First-principles data

## SiO₂/Si(001) stack (structure 3), O atom (bonded to 2 Si at 1.63 to 1.65 Å with an angle of 135°; 2.7 Å from the defect's centre; 1.2 Å into the amorphous SiO2 from the interface) at a Si dangling bond (backed by three Si, a centre of the Pb family) with N in place of the Si (charge 0; 1.1 Å into the Si from the interface) in a stack
HSE results
remark: one small model of the interface
intrinsic-atomic-orbital (IAO) charge of O (ground state): -0.91 e

## β-phase Ga₂O₃(010) with an amorphous SiO₂ overlayer, O atom (bonded to 4 Ga at 1.87 to 2.16 Å; 5.4 Å into the β-Ga2O3 from the interface) in a stack
HSE results
remark: one small model of the interface
intrinsic-atomic-orbital (IAO) charge of O (ground state): -0.74 e

## amorphous Y2O3 on amorphous SiO2, O atom (bonded to 1 Si at 1.59 Å and 1 Y at 2.17 Å with an angle of 139°; 0.5 Å into the amorphous SiO2 from the interface) in a stack
HSE results
remark: one small model of the interface
intrinsic-atomic-orbital (IAO) charge of O (ground state): -0.91 e

## amorphous SiO2 on amorphous InGaZnO4 (model 2), O atom (bonded to 1 H at 0.97 Å and 2 Ga at 1.95 Å; bonded to the added H; 4.1 Å into the amorphous InGaZnO4 from the interface) at N on O's site with added H (charge +4; spin moment 2 μB; 2.6 Å into the amorphous InGaZnO4 from the interface) in a stack
HSE results
remark: one small model of the interface; includes a wider rearrangement of the stack
intrinsic-atomic-orbital (IAO) charge of O (ground state): -0.72 e

## amorphous HfO2 on amorphous SiO2 (model 2), O atom (bonded to 2 Si at 1.59 to 1.65 Å with an angle of 161°; 0.8 Å into the amorphous SiO2 from the interface) in a stack
HSE results
remark: one small model of the interface
intrinsic-atomic-orbital (IAO) charge of O (ground state): -0.92 e

## amorphous ZrO2 on amorphous Al2O3, O atom (bonded to 2 Al at 1.82 to 1.84 Å and 1 Zr at 2.12 Å; 0.6 Å into the amorphous ZrO2 from the interface) in a stack
HSE results
remark: one small model of the interface
intrinsic-atomic-orbital (IAO) charge of O (ground state): -0.87 e

## HfO₂ (amorphous) on WS₂ (monolayer), O atom (bonded to 2 Hf at 1.97 to 1.98 Å with an angle of 133°; 2.2 Å into the amorphous HfO2 from the interface) in a stack
HSE06 on HSE06+D3(BJ) geometries results
remark: one small model of the interface
intrinsic-atomic-orbital (IAO) charge of O (ground state): -0.75 e

## SiO₂/Si₀.₇₅Ge₀.₂₅(110) strained to Si, O atom (bonded to 2 Si at 1.61 Å with an angle of 142°; 4.1 Å from the defect's centre; 3.6 Å into the amorphous SiO2 from the interface) at a Si dangling bond (backed by three O) (charge 0; spin moment 1 μB; 4.3 Å into the amorphous SiO2 from the interface) in a stack
HSE results
remark: one small model of the interface
intrinsic-atomic-orbital (IAO) charge of O (ground state): -0.91 e